chalcopyrite CuGaS2 | r2SCAN | rigidity modulus 39 GPa | elastic modulus (E) 103 GPa